According to PBEsol, zirconium oxide (ZrO2) in P4_2/nmc, No. 137 (-2.4% biaxial strain in the (001) plane) has a lattice parameter a of 3.501 Å, a cell parameter along the c axis of 5.237 Å, a ρ_calc of 6.376 g/cm3, an average nearest-neighbor distance of 2.054 Å, a shortest O–X distance (X in the first shell) of 2.054 Å and a longest O–neighbour distance in the first coordination sphere of 2.054 Å. As measured, unstrained ZrO2 (tetragonal, P42/nmc) has a = 5.11 Å (face-centred fluorite-type cell) and a density of 6.09 g/cm³ (ceramic, Y2O3-stabilised).

According to PBE+U, CsAlCrO4 in Imm2 has a lattice parameter a of 5.737 Å, a cell parameter along the b axis of 9.068 Å and a cell parameter along the c axis of 9.968 Å.

According to PBE, wolfram (W) has a lattice parameter a of 3.185 Å, a ρ_calc of 18.90 g/cm3 and an average nearest-neighbor distance of 2.758 Å. Experimentally, W (Im-3m) has a = 3.16 Å (bcc, 298 K) and a density of 19.35 g/cm³ (A2).

At the PBE level, PbSnSTe in R3m, No. 160 shows a lattice parameter a of 4.388 Å, a cell parameter along the c axis of 21.63 Å, a ρ_calc of 6.707 g/cm3, an average nearest-neighbor distance of 3.018 Å, a shortest Sn–X distance (X in the first shell) of 3.053 Å and a longest Sn–neighbour distance in the first coordination sphere of 3.114 Å.

According to PBE, V2Al9Pb3 in P-3m1, No. 164 has a lattice parameter a of 5.695 Å and a cell parameter along the c axis of 10.53 Å.

At the r²SCAN level, Zr4AgCu in C2/m (+2.25% biaxial strain in the (010) plane) shows a lattice parameter a of 12.22 Å, a cell parameter along the b axis of 3.186 Å, a cell parameter along the c axis of 6.675 Å, a ρ_calc of 7.117 g/cm3, an average nearest-neighbor distance of 2.941 Å and a shortest Cu–X distance (X in the first shell) of 2.917 Å.

According to PBE+D3(BJ), BiSbTe3 in R3m, No. 160 (+0.75% uniaxial strain along [1-100]) has a lattice parameter a of 4.345 Å, a cell parameter along the c axis of 29.88 Å, a ρ_calc of 7.312 g/cm3, an average nearest-neighbor distance of 3.059 Å, a shortest Te–X distance (X in the first shell) of 3.008 Å and a longest Te–neighbour distance in the first coordination sphere of 3.231 Å.

At the PBE+D3(BJ) level, CdI2-type hafnium disulphide (+0.8% biaxial strain in the (0001) plane) shows a lattice parameter a of 3.627 Å, a cell parameter along the c axis of 5.738 Å, a ρ_calc of 6.162 g/cm3, an average nearest-neighbor distance of 2.542 Å, a shortest Hf–X distance (X in the first shell) of 2.542 Å and a longest Hf–neighbour distance in the first coordination sphere of 2.542 Å. When unstrained HfS2 (hexagonal, P-3m1) is measured, a = 3.63, c = 5.86 Å and the density is 6.03 g/cm³ (theoretical density).

According to PBEsol, alpha-Ti in P63/mmc (+2.25% uniaxial strain along [0001]) has a lattice parameter a of 2.881 Å, a cell parameter along the c axis of 4.692 Å, a ρ_calc of 4.712 g/cm3, an average nearest-neighbor distance of 2.876 Å, a shortest Ti–X distance (X in the first shell) of 2.876 Å and a longest Ti–neighbour distance in the first coordination sphere of 2.881 Å. Measurements on unstrained Ti (P63/mmc) find a density of 4.5 g/cm³ (298 K). Measurements on unstrained Ti (hcp, P63/mmc) find a = 2.95, c = 4.71 Å.

According to r²SCAN, ordered Ge0.25Si0.75O2 in P312, No. 149 has a lattice parameter a of 5.053 Å, a cell parameter along the c axis of 17.44 Å, a ρ_calc of 2.453 g/cm3 and an average nearest-neighbor distance of 1.618 Å.

According to PBEsol, RhCo in R-3m, No. 166 has a lattice parameter a of 2.604 Å, a cell parameter along the c axis of 12.47 Å, a ρ_calc of 11.01 g/cm3 and an average nearest-neighbor distance of 2.565 Å.

At the PBE level, Hg3Zn2Se2Te3 in R3m, No. 160 shows a lattice parameter a of 4.452 Å, a cell parameter along the c axis of 54.80 Å, a ρ_calc of 6.743 g/cm3, an average nearest-neighbor distance of 2.672 Å, a shortest Se–X distance (X in the first shell) of 2.484 Å and a longest Se–neighbour distance in the first coordination sphere of 2.728 Å.

According to PBEsol, Mo2Co in Fm-3m (at 4.5 GPa) has a lattice parameter a of 5.628 Å, a ρ_calc of 9.348 g/cm3, an average nearest-neighbor distance of 2.437 Å, a shortest Co–X distance (X in the first shell) of 2.437 Å, a longest Co–neighbour distance in the first coordination sphere of 2.437 Å and a change in cell volume of -1.886 %.

At the LDA level, Li3Zn2SbO6 in C2/m, No. 12 shows a lattice parameter a of 5.196 Å, a cell parameter along the b axis of 8.956 Å, a cell parameter along the c axis of 5.099 Å, a ρ_calc of 5.510 g/cm3, an average nearest-neighbor distance of 2.038 Å and a lattice parameter β (conventional cell) of 110.2 °.

According to PBE, ZnSnO3 in C2/m has a lattice parameter a of 13.04 Å, a cell parameter along the b axis of 3.276 Å, a cell parameter along the c axis of 6.174 Å, a ρ_calc of 6.027 g/cm3, an average nearest-neighbor distance of 1.988 Å and a lattice parameter β (conventional cell) of 104.2 °.

At the PBE+U level, BaMn2As2O10 in Fddd, No. 70 shows a lattice parameter a of 7.872 Å, a cell parameter along the b axis of 11.93 Å and a cell parameter along the c axis of 17.07 Å.